MACE-MPA-0 (machine-learned potential) predicts that a (001)-oriented surface of protactinium tetrachloride (PaCl₄) (I4₁/amd, tetragonal) (t_film = 7.5 Å) has a surface formation energy of 0.07 J/m².
r2SCAN+SOC gives the MgPb₂S₃ (101̄0) surface (P3̄m1, trigonal) (t_film = 13.8 Å) (remark: doubtful: it includes the strain energy of another functional's geometry) a surface formation energy of 0.41 J/m².
LDA predicts that the (001) surface of Te (Pm-3m) (9.7 Å film) has a surface formation energy of 0.29 J/m².
N12-SX predicts that the Al₄AsGaP₄ (100) surface (Imm2, orthorhombic) (t_film = 7.8 Å) (remark: doubtful: it includes the strain energy of another functional's geometry) has a surface formation energy of 0.92 J/m².
r²SCAN gives the BiHfO₆Sr₂ (010) surface (P2₁/c, monoclinic) (t_film = 11.9 Å) a surface formation energy of 0.70 J/m².
r2SCAN+D3(BJ)-ATM+SOC predicts that the CdSe₂Te₃Zn₄ (010) surface (Cm, monoclinic) (t_film = 8.5 Å) (remark: doubtful: it includes the strain energy of another functional's geometry) has a surface formation energy of 0.42 J/m².
TM predicts that the AlGa₂InO₆ (112̄0) surface (R3̄, rhombohedral) (t_film = 10.3 Å) (remark: doubtful: it includes the strain energy of another functional's geometry) has a surface formation energy of 1.48 J/m².
r²SCAN gives the Hf₂N₂Ti (001) surface (C2/m, monoclinic) (t_film = 22.5 Å) a surface formation energy of 2.46 J/m².
SG4 predicts that the Pt₂Rh₂Ti₃ (001) surface (C2/m, monoclinic) (t_film = 18.8 Å) has a surface formation energy of 2.36 J/m².
HISS gives the Fe₄NiPt₄ (100) surface (I4/mmm, tetragonal) (t_film = 8.1 Å) (remark: doubtful: it includes the strain energy of another functional's geometry) a surface formation energy of 2.13 J/m².
HSE gives the (110) surface of V4W5 (I4/mmm) (13.0 Å film) (remark: doubtful: it includes the strain energy of another functional's geometry) a surface formation energy of 3.32 J/m².
r²SCAN gives the AgAl₂CuS₄ (100) surface (I4̄2m, tetragonal) (t_film = 10.6 Å) a surface formation energy of 1.23 J/m².
r²SCAN gives the Al₃GaP₂Sb₂ (010) surface (Cm, monoclinic) (t_film = 10.3 Å) a surface formation energy of 0.69 J/m².
GGA-PBEsol gives the NNbTa (010) surface (P2₁/m, monoclinic) (t_film = 6.2 Å) a surface formation energy of 3.02 J/m².
HSE predicts that the (11-20) surface of TiCrAlC (P-6m2) (7.3 Å film) (remark: doubtful: it includes the strain energy of another functional's geometry) has a surface formation energy of 1.68 J/m².
PET-MAD-S 1.6 (machine-learned potential) gives the BiTe₄Tl₅ (100) surface (C2/m, monoclinic) (t_film = 9.6 Å) a surface formation energy of 0.12 J/m².
PET-MAD-S 1.6 (machine-learned potential) gives the AlGeSc (100) surface (P4/nmm, tetragonal) (t_film = 11.6 Å) a surface formation energy of 1.25 J/m².
GGA-PBEsol predicts that the Ag₂Au₃ (110) surface (P4/m, tetragonal) (t_film = 18.0 Å) has a surface formation energy of 1.29 J/m².
HISS gives the Ca₃Pd₄Zr (110) surface (P4/mmm, tetragonal) (t_film = 9.6 Å) (remark: doubtful: it includes the strain energy of another functional's geometry) a surface formation energy of 0.83 J/m².
r²SCAN predicts that the AsGa₄InP₄ (010) surface (Cm, monoclinic) (t_film = 5.9 Å) has a surface formation energy of 0.85 J/m².
r2SCAN+SOC gives the CaPtSn (101̄0) surface (P6̄2m, hexagonal) (t_film = 6.4 Å) (remark: doubtful: it includes the strain energy of another functional's geometry) a surface formation energy of 0.98 J/m².
WC predicts that the (001) surface of CeO (Fm-3m) (12.3 Å film) (remark: doubtful: it includes the strain energy of another functional's geometry) has a surface formation energy of 1.30 J/m².
GGA-PBEsol gives the ordered InTe₀.₅Se₀.₅ (112̄0) surface (R3̄m, rhombohedral) (t_film = 6.4 Å) a surface formation energy of 0.40 J/m².
GGA-PBEsol predicts that the (001) surface of Ti2Nb (I4/mmm) (17.5 Å film) has a surface formation energy of 1.74 J/m².